Calculated properties

ordered ZnSe0.5S0.5 in P3m1, superlattice with a 4 + 4 repeat | SevenNet-0 (machine-learned potential) | mean atomic volume: 21.9 Å³/atom
Y4CdAuZn2 in Pmm2, 1 + 1 superlattice | DFT (r2SCAN) | mean atomic volume: 23.5 Å³/atom